antipolar Pbca Hf0.5Zr0.5O2 (011) slab in vacuum (3 cation layers), Miller indices referred to a 10.0 × 5.2 × 5.1 Å cell, alternating Hf and Zr planes, clean surface
functional: LDA on r²SCAN+rVV10 geometries
remark: not checked against measurements
energy of the parent bulk crystal relative to the bulk monoclinic (P21/c) phase: 26.8 meV per cation

Y5Ni2Bi [I4/mcm], r²SCAN geometry
functional: PBEsol + Boltzmann transport with a constant mean free path
remark: not checked against measurements
three-axis average of the transverse orbital MR at a field-mean free path product of 100 T nm: 5.3 %
three-axis average of the transverse orbital MR at a field-mean free path product of 1000 T nm: 110 %
orbital LMR at B × MFP = 100 T nm (mean of three axes): 2.8 %
orbital LMR at B × MFP = 1000 T nm (mean of three axes): 37 %

gas-phase reaction [Sc(OH)3]2 → 2 Sc(OH)3
functional: a collision-limit estimate on CCSD(T)//PBE0-D3(BJ)
remark: not checked against measurements
log₁₀ of the upper-bound high-pressure-limit rate coefficient in s⁻¹ at 200 °C: -13.1
log₁₀ of the upper-bound high-pressure-limit rate coefficient in s⁻¹ at 300 °C: -7.5
log₁₀ of the upper-bound high-pressure-limit rate coefficient in s⁻¹ at 400 °C: -3.6

free pair of neutral carbon and germanium atoms, lowest state found, E(AB) − E(A) − E(B)
functional: scalar-relativistic PBE0
remark: not checked against measurements
energy relative to the separated atoms at R = 0.125 Å: 9193.0 eV
energy relative to the separated atoms at R = 0.15 Å: 6628.9 eV
energy relative to the separated atoms at R = 0.2 Å: 3760.1 eV
energy relative to the separated atoms at R = 0.25 Å: 2345.8 eV
energy relative to the separated atoms at R = 0.3 Å: 1579.7 eV
energy relative to the separated atoms at R = 0.35 Å: 1114.3 eV

ZnS (zinc sulfide) [F-43m], H interstitial at the (111) ISF, charge state +1
functional: DFT (r2SCAN)
remark: not checked against measurements; the reference site may not be converged
minimum segregation energy over sites in the planar fault, for the side of the polar fault on which the defect has the lower energy, negative if bound to the fault: -0.067 eV

the aqueous cleavage of the B-O bond of BF2-OSi(OH)3 (a cluster model of borosilicate glass) by OH⁻, 3 further explicit waters, etchant at 1 mol/L, associative path
functional: ωB97M-V/C-PCM//B3LYP-D4
remark: this method missed its lab check; the change with temperature is unreliable; rough, as its top isn't a saddle
log10 of the Eyring rate constant per bond (s⁻¹) at 80 °C and 1 M etchant: -2.1

short-circuited TaN(111)/HfO2(001)/TaN(111) capacitor with a polar Pca2_1 film and Ta-terminated electrodes, monodomain film 8 cation layers thick, rock-salt TaN strained into registry with it, atomically sharp interfaces, cubic fluorite taken as zero polarization, layer count starting next to the electrode that P points away from
functional: r²SCAN+rVV10
remark: not checked against measurements; an electrode reconstructed
polar cation–anion off-centring along the film normal in cation layer 2: 0.30 Å
polar cation–anion off-centring along the film normal in cation layer 3: 0.31 Å
polar cation–anion off-centring along the film normal in cation layer 4: 0.31 Å
polar cation–anion off-centring along the film normal in cation layer 5: 0.32 Å
polar cation–anion off-centring along the film normal in cation layer 6: 0.32 Å
polar cation–anion off-centring along the film normal in cation layer 7: 0.32 Å

gas-phase dissociative electron attachment e⁻ + Ti(NMe2)(OH) → Ti(NMe2)⁻ + OH
functional: ωB97M-V//ωB97X-D3(BJ)
remark: not checked against measurements
0 K thermochemical limit for the reaction: 4.45 eV

Na interstitial in a-Zn2SiO4, Fermi level at the middle of the band gap
functional: DFT (r2SCAN)
remark: not checked against measurements; a learned potential made the glass
energetically favored charge state: 1 e

free-standing wz-ZnO(10-10) (bulk space group P6_3mc, thickness of 6 cation layers), 2×1 cell, with 1 × (O replaced by 2 Cl) on each face per 34 Å² cell
functional: r²SCAN+rVV10
remark: not checked against measurements
fraction of the bulk polar displacement present at the slab centre, along the bulk polar direction: 100 %
magnitude of the in-plane cation off-centering relative to the anions at the slab center: 0.624 Å
absolute out-of-plane polar displacement of the cations with respect to the anions at mid-film: 0.001 Å

P-decorated bcc Mo Σ3(110) twist GB, 1 solute atom per 0.84 nm²
functional: RPBE
remark: only its sign in r2SCAN was checked against measurements
solute-induced change in the work of separation per solute atom in the Rice-Wang model, lowest-energy site on either fracture surface (negative = embrittling): -1.93 eV

clean Si(100)-p(2×2) with buckled dimers, surface Si atom (bonded to 3 Si, and to In of the adsorbate; 0.3 Å below the adsorbate-free surface's top heavy atom; one of 2 alike) beside reacted InMe3 (split into CH3In (on Si) and 2 × CH3 (on Si)), 0.85 nm⁻² coverage
functional: r²SCAN on r²SCAN+rVV10 geometries
remark: other products may be lower
Si Bader charge (ground state): -0.19 e
Bader charge of Si with the core hole (hole charge included): -1.27 e